Calculated properties

PBE gives o-ZrRuP (-1% uniaxial deformation along [001]) a density of states within about 0.4 eV of the Fermi level of 0.540 states/eV per atom.